At the r2SCAN level, an isolated Ca solute atom in orthorhombic Mn$_{2}$CoGe (No. 44) (remark: it replaces Mn) shows an E$_{sol}$ at the solubility limit of 3.24 eV and a solute relaxation volume of 15.2 Å³ per solute atom. At the r2SCAN level, an isolated Ga solute atom in η2-CuAl (remark: it replaces Al) shows an E$_{sol}$ at the solubility limit of 0.05 eV and a solute relaxation volume of 0.2 Å³ per solute atom. According to r2SCAN, an isolated Mg solute atom in awaruite (FeNi$_{3}$) (remark: it replaces Fe) has an E$_{sol}$ at the solubility limit of 0.19 eV and a solute relaxation volume of 3.0 Å³ per solute atom. According to r2SCAN, a dilute Zr solute on Sc's site in Sc5S6 (C2/m) has an E$_{sol}$ at the solubility limit of 0.25 eV and a solute relaxation volume of -0.6 Å³ per solute atom. At the r2SCAN level, an isolated Zn solute atom in cubic W$_{7}$Mo (No. 229) (remark: it replaces W) shows an E$_{sol}$ at the solubility limit of 1.08 eV, a solute relaxation volume of -1.8 Å³ per solute atom and a strongest impurity–vacancy binding energy (vacancy on a neighbouring site) of 0.15 eV. At the r2SCAN level, an isolated Mn solute atom in hexagonal Ti$_{2}$AlN (No. 194) (remark: it replaces Al) shows an E$_{sol}$ at the solubility limit of 0.25 eV, a solute relaxation volume of 0.6 Å³ per solute atom and a μ$_{solute}$ of 3.8 μB. According to r2SCAN, an isolated Al solute atom in orthorhombic tungsten hemicarbide (remark: it replaces W) has an E$_{sol}$ at the solubility limit of 0.62 eV and a solute relaxation volume of -1.3 Å³ per solute atom. According to r2SCAN, a dilute boron-for-germanium substitution (BGe) in tetragonal lanthanum aluminum germanide (No. 109) has an E$_{sol}$ at the solubility limit of 0.78 eV and a solute relaxation volume of -13.2 Å³ per solute atom. According to r2SCAN, an isolated Ir solute atom in B33 titanium nickelide (remark: it replaces Ni) has an E$_{sol}$ at the solubility limit of 0.29 eV and a solute relaxation volume of 4.6 Å³ per solute atom. According to r2SCAN, an isolated Zn solute atom in D019 WCo$_{3}$ (No. 194) (remark: it replaces Co) has an E$_{sol}$ at the solubility limit of 0.52 eV and a solute relaxation volume of 2.6 Å³ per solute atom. At the r2SCAN level, an isolated P solute atom in tetragonal pentamolybdenum trisilicide (No. 140) (remark: it replaces Si) shows an E$_{sol}$ at the solubility limit of 0.52 eV and a solute relaxation volume of -1.4 Å³ per solute atom. According to r2SCAN, an isolated Hf solute atom in tetragonal CaCo$_{2}$Ge$_{2}$ (No. 139) (remark: it replaces Ca) has an E$_{sol}$ at the solubility limit of 1.00 eV and a solute relaxation volume of -11.0 Å³ per solute atom. At the r2SCAN level, an isolated Ti solute atom in L12 Ni$_{3}$Pt (No. 221) (remark: it replaces Ni) shows an E$_{sol}$ at the solubility limit of 0.57 eV, a solute relaxation volume of 3.9 Å³ per solute atom and a μ$_{solute}$ of -0.3 μB. At the r2SCAN level, an isolated P solute atom in hexagonal Hf$_{5}$Ge$_{3}$ (No. 193) (remark: it replaces Ge) shows an E$_{sol}$ at the solubility limit of 0.43 eV and a solute relaxation volume of -4.3 Å³ per solute atom. According to r2SCAN, an isolated Mn solute atom in hexagonal UAu$_{2}$ (No. 191) (remark: it replaces Au) has an E$_{sol}$ at the solubility limit of 0.40 eV, a solute relaxation volume of 1.1 Å³ per solute atom and a μ$_{solute}$ of 4.2 μB. At the r2SCAN level, an isolated Hf solute atom in hexagonal Zr$_{5}$SiSb$_{3}$ (No. 193) (remark: it replaces Zr) shows an E$_{sol}$ at the solubility limit of 0.05 eV and a solute relaxation volume of -1.3 Å³ per solute atom.